Calculated properties

We ran vdW-DF-cx on the lanthanum iron silicide LaFeSi (space group P4/nmm, No. 129) (uniaxial strain ∥ [001]: -4.5%) and found that its lowest zone-center optical phonon frequency (negative if imaginary) is 102.5 1/cm. When the magnesium zinc oxide Mg3ZnO4 (space group C2/m, No. 12) (biaxial ε_∥ = -2.4%, (001) plane) is calculated with r²SCAN, the theoretical smallest direct gap is 4.633 eV.